{"compound": "the gas-phase dissociation Et2O → CH3CH2OCH2 + CH3", "system": "parent molecule: diethyl ether", "method": "CCSD(T)//ωB97X-D3(BJ)", "remark": "not checked against measurements", "bond dissociation energy D_0 [eV]": 3.67}
{"compound": "vapor-phase elimination of atomic Br from PtBr(CO)₂ to give Pt(CO)₂", "method": "B2GP-PLYP-D3(BJ)//ωB97X-D3(BJ)", "remark": "not checked against measurements", "bond dissociation energy D_0 [eV]": 1.51}